First-principles data

| Formula | Symmetry | System | Functional | Calculated band gap [eV] | experiment |
|---|---|---|---|---|---|
| CuGaGe | F-43m | - | vdW-DF3-opt2 | 0.00 | - |
| Cs2TeI4 | I4/mmm | - | r²SCAN | 1.78 | - |
| Sc2Se3 | Pnma | +4.5% (001) biaxial strain, out-of-plane dimension fixed | vdW-DF3-opt1 | 0.29 | unstrained Sc2Se3 (Fddd): band gap 2.13 eV |
| SrAu4In | F-43m | - | GGA-PBEsol | 0.00 | - |
| Hf2GeAs3 | P-4m2 | - | HSE | 0.00 | - |
| Zn2Ga3AlO8 | R-3m | - | DD-RSH-CAM | 6.48 | - |
| Ga2SSe2 | Cm | - | DD-RSH-CAM | 1.92 | - |
| Sr2La2O2S3 | C2/m | - | HSE | 3.24 | - |
| Zn2SiO4 | I-42m | +1% uniaxial strain along [001], other dimensions held | r²SCAN | 3.23 | unstrained Zn2SiO4 (willemite, R-3): band gap 5.4 eV |
| Be3ZnO4 | I-42m | - | GGA-PBEsol | 4.35 | - |
| V2MoSi | Ama2 | - | r²SCAN | 0.00 | - |
| Pb2CaAsBr2Cl | P4/mmm | - | LDA | 0.00 | - |
| Hf3TaN4 | P-6m2 | - | LDA (VWN) | 0.00 | - |
| SrSiO3 | Pm-3m | - | HSE | 4.76 | - |
| KNa2Hg3SbP | R3m | - | BEEF-vdW | 0.00 | - |
| MgSO4 | I-4 | +1% uniaxial strain along [001] | HSE | 7.40 | - |
| BaSrCd4Ag2Zn2 | Amm2 | - | HISS | 0.00 | - |
| Pt3Ni2 | C2/m | at the lattice parameters of Rh3Ni2 | r²SCAN | 0.00 | - |
| Al2AsP | P-4m2 | - | r2SCAN+D3(BJ) | 1.58 | - |
| NaSnGaF6 | P312 | - | HSE | 4.98 | - |
| Heusler FeCo2Sn | Fm-3m | - | HSE | 0.00 | - |
| In2GaP2As | Cm | at the lattice parameters of In2GaP2Sb | TASK | 0.98 | - |
| HfMoS3Te | P3m1 | on the lattice of TiMoS3Te | HISS | 0.00 | - |
| La2Ni2GeSi | P-6m2 | - | SG4 | 0.00 | - |